Computed values

clean (010)-oriented NiSi surface (Pnma convention, b shorter than a and c), surface Ni atom (bonded to 4 Si, and to 2 C of the adsorbate; 0.2 Å above the adsorbate-free surface's top heavy atom) beside intact adsorbed pyridine, surface coverage 0.89 nm⁻² / r²SCAN+rVV10 (remark: the thin slab distorts; the surface is metastable, as it has a lower form) / shortest Ni–Si bond length 2.26 Å / maximum Ni–Si bond length 2.36 Å / shortest Ni–C_ads bond distance 2.10 Å / longest surface–adsorbate Ni–C bond 2.18 Å